{"formula": "Ti4B2PSe", "sg": "P-6m2", "xc": "DFT (PBEsol)", "E_f [eV/atom]": -0.93}